Crystal; Symmetry; Functional; Result
LiLa2AuO2Te2; P-4m2, tetragonal; DFT-PBEsol; "ρ_calc 7.645 g/cc; ⟨dNN⟩ 2.583 Å; lattice parameter a 4.195 Å; length of lattice vector c 9.492 Å; mean bond length between the Te site and its 4 nearest neighbours 2.773 Å"
Ta3SnGe5; C2, monoclinic; DFT-r2SCAN; "ρ_calc 11.24 g/cc; ⟨dNN⟩ 2.671 Å; lattice parameter a 5.042 Å; b lattice parameter 8.765 Å; length of lattice vector c 6.853 Å; β angle of the conventional unit cell 90.41 deg"
Zr2CoIn8; P4/mmm, tetragonal; DFT-r2SCAN; "ρ_calc 8.198 g/cc; ⟨dNN⟩ 2.922 Å; lattice parameter a 4.482 Å; length of lattice vector c 11.70 Å; mean bond length between the Zr site and its 12 nearest neighbours 3.152 Å"
SrLiAs; P63/mmc, hexagonal; DFT-r2SCAN; "ρ_calc 3.955 g/cc; ⟨dNN⟩ 2.824 Å; lattice parameter a 4.480 Å; length of lattice vector c 8.187 Å; mean bond length between the Li site and its 3 nearest neighbours 2.587 Å"